Computed values

- low-cristobalite SiO<sub>2</sub>(101) carrying 4.9 single silanol (≡Si–OH) sites per nm², etch step (*O)3SiF + SF4(g) → (*O)2SiF2 + *OSF3 (SF4 breaking the Si-O back bond), 1.63 nm² slab model: HSE06-D3(BJ)//r2SCAN+rVV10 with a CCSD(T) cluster correction (remark: r2SCAN+rVV10 missed its lab check on barriers) intrinsic activation barrier (referenced to the adsorbed reactants) 1.42 eV, E(TS) − E(separated reactants) 0.90 eV, reverse barrier height 0.34 eV
- otherwise H-terminated Si(001)-(2×1) with rebonded SB steps, reaction SiCl4(g) → SiCl3* + Cl* (dissociative adsorption) at the two atoms of the upper terrace's last dimer (bare Si and bare Si), lateral cell area of 4.73 nm²: HSE06-D3(BJ)//r2SCAN+rVV10 (remark: r2SCAN+rVV10 missed its lab check on barriers; a barrierless path may exist) transition-state energy relative to the adsorbed state 0.42 eV, apparent activation energy (TS relative to the separated reactants) -0.13 eV, activation energy of the reverse reaction 2.54 eV, effective energy barrier (largest climb from any state to any later state on the path) 0.42 eV